Computed values

* C13H11ClO3 (P21): r2SCAN+rVV10 electric field gradient V_zz at Cl 34.3 ×10²¹ V/m², quadrupole asymmetry parameter for chlorine 0.12, Cl quadrupolar coupling constant C_Q (absolute value) 67.8 MHz, highest Cl NQR frequency 34.0 MHz
* MoCa2BaN4 (Pmn21): r2SCAN electric field gradient V_zz at Ba 7.11 ×10²¹ V/m², quadrupole asymmetry parameter for barium 0.51, Ba quadrupolar coupling constant C_Q (absolute value) 40.6 MHz, highest Ba NQR frequency 21.2 MHz, electric field gradient V_zz at Ca 1.90 ×10²¹ V/m², quadrupole asymmetry parameter for calcium 0.61
* RhLa3 (Cmcm): r2SCAN electric field gradient V_zz at Rh 8.80 ×10²¹ V/m², quadrupole asymmetry parameter for rhodium 0.38
* LaSc2Au3 (P4/mmm): r2SCAN electric field gradient V_zz at La -15.3 ×10²¹ V/m², quadrupole asymmetry parameter for lanthanum 0.00, La quadrupolar coupling constant C_Q (absolute value) 76.0 MHz, highest La NQR frequency 16.3 MHz, electric field gradient V_zz at Sc 1.26 ×10²¹ V/m², quadrupole asymmetry parameter for scandium 0.00
* Sr5Si2I2 (Cmce): r2SCAN+rVV10 electric field gradient V_zz at Si -2.08 ×10²¹ V/m², quadrupole asymmetry parameter for silicon 0.89, electric field gradient V_zz at I -5.14 ×10²¹ V/m², quadrupole asymmetry parameter for iodine 0.59, I quadrupolar coupling constant C_Q (absolute value) 85.5 MHz, highest I NQR frequency 24.2 MHz
* NiRh3Ga2 (P4/mmm): r2SCAN electric field gradient V_zz at Ni -3.46 ×10²¹ V/m², quadrupole asymmetry parameter for nickel 0.00, Ni quadrupolar coupling constant C_Q (absolute value) 13.6 MHz, highest Ni NQR frequency 6.78 MHz, electric field gradient V_zz at Ga -0.82 ×10²¹ V/m², quadrupole asymmetry parameter for gallium 0.00
* IrLaP2 (R-3m): r2SCAN electric field gradient V_zz at La 5.75 ×10²¹ V/m², quadrupole asymmetry parameter for lanthanum 0.00, La quadrupolar coupling constant C_Q (absolute value) 28.6 MHz, highest La NQR frequency 6.14 MHz, electric field gradient V_zz at P -1.00 ×10²¹ V/m², quadrupole asymmetry parameter for phosphorus 0.00
* RuYAsO (P4/nmm): r2SCAN electric field gradient V_zz at As -6.50 ×10²¹ V/m², quadrupole asymmetry parameter for arsenic 0.00, As quadrupolar coupling constant C_Q (absolute value) 48.9 MHz, highest As NQR frequency 24.4 MHz, electric field gradient V_zz at O 0.02 ×10²¹ V/m²
* Ga3MgSr (Cmcm): r2SCAN electric field gradient V_zz at Sr 0.57 ×10²¹ V/m², quadrupole asymmetry parameter for strontium 0.89, Sr quadrupolar coupling constant C_Q (absolute value) 4.18 MHz, highest Sr NQR frequency 0.649 MHz, electric field gradient V_zz at Mg -1.48 ×10²¹ V/m², quadrupole asymmetry parameter for magnesium 0.59
* C13H17ClN4O4 (P21): r2SCAN+rVV10 electric field gradient V_zz at Cl 34.6 ×10²¹ V/m², quadrupole asymmetry parameter for chlorine 0.01, Cl quadrupolar coupling constant C_Q (absolute value) 68.3 MHz, highest Cl NQR frequency 34.1 MHz
* AuNi4N (C2/c): r2SCAN electric field gradient V_zz at N -0.77 ×10²¹ V/m², quadrupole asymmetry parameter for nitrogen 0.48, N quadrupolar coupling constant C_Q (absolute value) 0.379 MHz, highest N NQR frequency 0.330 MHz
* AlSr4Si3 (Pmm2): r2SCAN electric field gradient V_zz at Al -0.66 ×10²¹ V/m², quadrupole asymmetry parameter for aluminum 0.56, Al quadrupolar coupling constant C_Q (absolute value) 2.33 MHz, highest Al NQR frequency 0.664 MHz
* Cs2GeTe2S (C2/m): r2SCAN+rVV10 electric field gradient V_zz at Ge -7.31 ×10²¹ V/m², quadrupole asymmetry parameter for germanium 0.85, Ge quadrupolar coupling constant C_Q (absolute value) 34.7 MHz, highest Ge NQR frequency 5.43 MHz, electric field gradient V_zz at S -15.3 ×10²¹ V/m², quadrupole asymmetry parameter for sulfur 0.46
* Zn2LaSr (P4/mmm): r2SCAN electric field gradient V_zz at Sr -1.20 ×10²¹ V/m², quadrupole asymmetry parameter for strontium 0.00, Sr quadrupolar coupling constant C_Q (absolute value) 8.87 MHz, highest Sr NQR frequency 1.48 MHz, electric field gradient V_zz at La 5.09 ×10²¹ V/m², quadrupole asymmetry parameter for lanthanum 0.00
* Co2HfY (P4/mmm): r2SCAN electric field gradient V_zz at Y -4.86 ×10²¹ V/m², quadrupole asymmetry parameter for yttrium 0.00, electric field gradient V_zz at Hf 8.32 ×10²¹ V/m², quadrupole asymmetry parameter for hafnium 0.00, Hf quadrupolar coupling constant C_Q (absolute value) 678 MHz, highest Hf NQR frequency 145 MHz
* YB3O6 (Pca21): r2SCAN electric field gradient V_zz at Y -11.6 ×10²¹ V/m², quadrupole asymmetry parameter for yttrium 0.28